DFT results

Q: What does PBEsol+DMFT at 600 K with a fixed double counting, paramagnetic give for LuScVFe3 in P6_3mc, No. 186 (double counting: fixed, bands: pbesol, kelvin: 600)?
A: The paramagnet's gap by DMFT is 0.0 eV, the mass enhancement by DMFT is 2.04, the electronic heat capacity coefficient γ by DMFT, per formula unit is 65.7 mJ/(mol K²), the paramagnet's largest lasting local moment along one axis by DMFT is 0.95 μB and the largest instantaneous local moment along one axis by DMFT is 2.04 μB.

Q: What does PBEsol+DMFT at 600 K with a fixed double counting, paramagnetic give for K4V7CuAs8 in C2, No. 5 (double counting: fixed, bands: pbesol, kelvin: 600)?
A: The paramagnet's gap by DMFT is 0.0 eV, the mass enhancement by DMFT is 2.24, the electronic heat capacity coefficient γ by DMFT, per formula unit is 125.6 mJ/(mol K²), the paramagnet's largest lasting local moment along one axis by DMFT is 1.18 μB and the largest instantaneous local moment along one axis by DMFT is 2.18 μB.

Task: estimate the r2SCAN+DMFT at 600 K with a fixed double counting, paramagnetic result for NiS2 in Pnnm, No. 58 (double counting: fixed, bands: r2scan, kelvin: 600).
Answer: paramagnet's gap by DMFT 0.0 eV, paramagnet's largest lasting local moment along one axis by DMFT 0.48 μB and largest instantaneous local moment along one axis by DMFT 1.12 μB
In experiments on NiS2 (vaesite, Pa-3), the band gap is 0.27 eV (300 K, approximate value).

Task: estimate the PBEsol+DMFT at 600 K with a fixed double counting, paramagnetic result for Ca8La4Ni3Ti6N18 in C2/m, No. 12 (double counting: fixed, bands: pbesol, kelvin: 600).
Answer: paramagnet's gap by DMFT 0.0 eV, mass enhancement by DMFT 2.67, electronic heat capacity coefficient γ by DMFT, per formula unit 102.0 mJ/(mol K²), paramagnet's largest lasting local moment along one axis by DMFT 0.65 μB and largest instantaneous local moment along one axis by DMFT 1.12 μB

Task: estimate the PBEsol+DMFT at 600 K with a fixed double counting, paramagnetic result for CrP in Pnma (double counting: fixed, bands: pbesol, kelvin: 600).
Answer: paramagnet's gap by DMFT 0.0 eV, mass enhancement by DMFT 3.60, electronic heat capacity coefficient γ by DMFT, per formula unit 23.5 mJ/(mol K²), paramagnet's largest lasting local moment along one axis by DMFT 1.60 μB and largest instantaneous local moment along one axis by DMFT 2.49 μB

Task: estimate the r2SCAN+DMFT at 600 K with a fixed double counting, paramagnetic result for NiPd9Sn2 in P-3m1, No. 164 (double counting: fixed, bands: r2scan, kelvin: 600).
Answer: paramagnet's gap by DMFT 0.0 eV, paramagnet's largest lasting local moment along one axis by DMFT 0.70 μB and largest instantaneous local moment along one axis by DMFT 1.04 μB

Task: estimate the PBEsol+DMFT at 600 K with a fixed double counting, paramagnetic result for MgZrCo4 in F-43m, No. 216 (double counting: fixed, bands: pbesol, kelvin: 600).
Answer: paramagnet's gap by DMFT 0.0 eV, mass enhancement by DMFT 1.58, electronic heat capacity coefficient γ by DMFT, per formula unit 28.5 mJ/(mol K²), paramagnet's largest lasting local moment along one axis by DMFT 0.34 μB and largest instantaneous local moment along one axis by DMFT 1.46 μB

Task: estimate the r2SCAN+DMFT at 600 K with a fixed double counting, paramagnetic result for HfCr6Te in P4/mmm, No. 123 (double counting: fixed, bands: r2scan, kelvin: 600).
Answer: paramagnet's gap by DMFT 0.0 eV, mass enhancement by DMFT 1.50, electronic heat capacity coefficient γ by DMFT, per formula unit 27.0 mJ/(mol K²), paramagnet's largest lasting local moment along one axis by DMFT 0.52 μB and largest instantaneous local moment along one axis by DMFT 2.16 μB

Task: estimate the r2SCAN+DMFT at 600 K with a fixed double counting, paramagnetic result for ordered MnHg0.5Cd0.5 in P4/mmm, No. 123 (double counting: fixed, bands: r2scan, kelvin: 600).
Answer: paramagnet's gap by DMFT 0.0 eV, paramagnet's largest lasting local moment along one axis by DMFT 3.54 μB and largest instantaneous local moment along one axis by DMFT 3.66 μB

Q: What does r2SCAN+DMFT at 600 K with a fixed double counting, paramagnetic give for HfNbMn3Zn in P6_3mc, No. 186 (double counting: fixed, bands: r2scan, kelvin: 600)?
A: The paramagnet's gap by DMFT is 0.0 eV, the paramagnet's largest lasting local moment along one axis by DMFT is 0.71 μB and the largest instantaneous local moment along one axis by DMFT is 2.20 μB.

Task: estimate the PBEsol+DMFT at 600 K, paramagnetic result for K3BaNb2Mo2O12 in Fdd2, No. 43 (double counting: following, bands: pbesol, kelvin: 600).
Answer: paramagnet's gap by DMFT 0.0 eV, mass enhancement by DMFT 1.37, electronic heat capacity coefficient γ by DMFT, per formula unit 22.0 mJ/(mol K²), paramagnet's largest lasting local moment along one axis by DMFT 0.41 μB and largest instantaneous local moment along one axis by DMFT 1.68 μB

Q: What does r2SCAN+DMFT at 600 K with a fixed double counting, paramagnetic give for CoRh2 in Pnma (double counting: fixed, bands: r2scan, kelvin: 600)?
A: The paramagnet's gap by DMFT is 0.0 eV, the paramagnet's largest lasting local moment along one axis by DMFT is 0.80 μB and the largest instantaneous local moment along one axis by DMFT is 1.67 μB.

Task: estimate the PBEsol+DMFT at 600 K with a fixed double counting, paramagnetic result for In2V3Mo6S18 in P-1 (double counting: fixed, bands: pbesol, kelvin: 600).
Answer: paramagnet's gap by DMFT 0.0 eV, mass enhancement by DMFT 1.60, electronic heat capacity coefficient γ by DMFT, per formula unit 29.3 mJ/(mol K²), paramagnet's largest lasting local moment along one axis by DMFT 0.60 μB and largest instantaneous local moment along one axis by DMFT 1.93 μB

Task: estimate the PBEsol+DMFT at 600 K with a fixed double counting, paramagnetic result for Th4CoPd14In in C2/m, No. 12 (double counting: fixed, bands: pbesol, kelvin: 600).
Answer: paramagnet's gap by DMFT 0.0 eV, mass enhancement by DMFT 1.78, electronic heat capacity coefficient γ by DMFT, per formula unit 20.0 mJ/(mol K²), paramagnet's largest lasting local moment along one axis by DMFT 0.70 μB and largest instantaneous local moment along one axis by DMFT 1.46 μB

Task: estimate the PBEsol+DMFT at 600 K with a fixed double counting, paramagnetic result for Nb3Fe2CoC in Fd-3m, No. 227 (double counting: fixed, bands: pbesol, kelvin: 600).
Answer: paramagnet's gap by DMFT 0.0 eV, mass enhancement by DMFT 1.70, electronic heat capacity coefficient γ by DMFT, per formula unit 34.3 mJ/(mol K²), paramagnet's largest lasting local moment along one axis by DMFT 0.90 μB and largest instantaneous local moment along one axis by DMFT 2.08 μB

Task: estimate the PBEsol+DMFT at 600 K with a fixed double counting, paramagnetic result for FePd2Al3 in P-3m1 (double counting: fixed, bands: pbesol, kelvin: 600).
Answer: paramagnet's gap by DMFT 0.0 eV, mass enhancement by DMFT 3.02, electronic heat capacity coefficient γ by DMFT, per formula unit 26.3 mJ/(mol K²), paramagnet's largest lasting local moment along one axis by DMFT 1.25 μB and largest instantaneous local moment along one axis by DMFT 1.93 μB